CaO4W (space group I41/a, tetragonal), gold incorporated on the tungsten sublattice (AuW), 1 in 8 | SOGGA | net spin moment of the cell 3 μB | largest spin moment on one atom 0.685 μB
Cu2Fe2La3Si4 (space group Immm, orthorhombic), neutral iron vacancy (VFe), 33-atom cell | GAM | density of states within about 0.4 eV of the Fermi level 0.779 states/eV per atom
Sc4Al3N7 (space group C2/m) | r²SCAN | lattice constant a 13.48 Å | lattice constant b 3.036 Å | lattice constant c 7.481 Å
ordered CdSe0.625Te0.375 (space group P3m1, trigonal), neutral selenium vacancy (VSe) (site 5 of 5), 48-atom cell | DD-r2SCANH | calculated widest gap near the Fermi level 1.349 eV | calculated gap between filled and empty levels 1.349 eV